Computed values

Q: What does PBEsol give for the (100) facet of ordered TiSi₀.₅Ge₀.₅ (C2/m) (film thickness 8.7 Å)?
A: The surface energy γ is 1.26 J/m2.

Q: What does PBEsol give for the (010) facet of MoHfSi (Pnma) (film thickness 5.2 Å)?
A: The surface energy γ is 2.89 J/m2.

Q: What does PBEsol give for the (110) surface of KNaSe (F-43m) (12.9 Å film)?
A: The surface energy γ is 0.24 J/m2.

Q: What does PET-OMat-S (machine-learned potential) give for the (110) facet of Cu₂AgCo (P4/mmm) (film thickness 3.8 Å)?
A: The surface energy γ is 1.37 J/m2.